Calculated properties

thermal ALD of Ru on Ru(0001) from Ru(acac)2(CO)2, then AlH3(N(CH3)3), doses: 10 Pa for 2 s then 100 Pa for 10 s, with 5 s purges, acac: acetylacetonate; a mean-field microkinetic model on r2SCAN+rVV10//rev-vdW-DF2 (worse than guessing on published processes) (remark: this model missed its lab check; the model has no sink for the precursor's carbon, so any that stays limits growth; the cycles deposit an excess of the co-reactant's metal, with solid AlN favoured; the co-reactant alone keeps depositing its own metal); net growth per cycle (GPC) of Ru at 200 °C 0.00 atoms/nm²; net growth per cycle (GPC) of Ru at 300 °C 0.012 atoms/nm²